{"formula": "L12 MnZn3", "sg": "No. 221", "xc": "LDA", "remark": "not the ground state", "density of states within about 0.2 eV of the Fermi level [states/eV per atom]": 0.494, "mean Fermi velocity [10⁵ m/s]": 3.902, "spin polarisation near the Fermi level [%]": 14.44, "largest spin moment on one atom [μB]": 1.892, "lab value": "MnZn3 (α): ordered moment = 2.5 μB (for Mn, neutron diffraction)"}